{"compound": "tetragonal hafnium oxide", "system": "+2.25% biaxial strain in the (001) plane", "method": "PBE", "energy difference ΔE with respect to the unstrained lattice [meV/atom]": 19.15, "half-trace of the in-plane stress tensor (compression negative) [GPa]": 11.89}